Task: estimate the DFT-r2SCAN result for tetragonal CuZnS₂ (I4̄2d).
Answer: density 4.36 g/cm³, signed distance to the hull of all other phases (positive above) 66 meV per atom, cohesive energy 3.39 eV per atom and D(EF) 0.74 per eV per atom

Q: What does r²SCAN+rVV10 give for tetragonal Ra₂Ba₂O(O₂)₃ (P4/nmm)?
A: The density is 7.01 g/cm³, the signed distance to the hull of all other phases (positive above) is 11 meV per atom and the cohesive energy is 4.73 eV per atom.